First-principles data

sulvanite-type copper tantalum selenide [P-43m], +0.8% uniaxial strain parallel to [111]; LDA+U; hole effective mass (harmonic mean over directions): 0.548 m_0; E<sub>strained</sub> − E<sub>unstrained</sub>: 0.203 meV per atom; σ<sub>uniaxial</sub> (tensile > 0): 0.395 GPa
Sn<sub>2</sub>PbBaO<sub>6</sub> [P4/mmm]; PBEsol+U (remark: doubtful); hole effective mass (harmonic mean over directions): 1.504 m_0
RbSnBr3 [Pm-3m], +1% biaxial strain in the (111) plane; DFT-PBE; hole effective mass (harmonic mean over directions): 0.067 m_0; E<sub>strained</sub> − E<sub>unstrained</sub>: 0.457 meV per atom; average in-plane normal stress (+ tensile, − compressive): 0.191 GPa
Al<sub>5</sub>InP<sub>6</sub> [Cm]; DFT-PBEsol; hole effective mass (harmonic mean over directions): 0.327 m_0
Sn<sub>2</sub>ZrS<sub>6</sub>, nanosheet; vdW-DF-cx; hole effective mass (harmonic mean over directions): 0.329 m_0
NiCs<sub>4</sub>As<sub>2</sub>Cl<sub>12</sub> [R-3m]; DFT (LDA); hole effective mass (harmonic mean over directions): 1.257 m_0; maximum site-projected spin moment: 1.314 μB
sodium zinc orthosilicate [Pc], +1.2% biaxial strain parallel to (001); DFT-PBE (remark: doubtful); hole effective mass (harmonic mean over directions): 4.956 m_0
Al<sub>2</sub>PAs [R3m]; DFT-PBE; hole effective mass (harmonic mean over directions): 0.310 m_0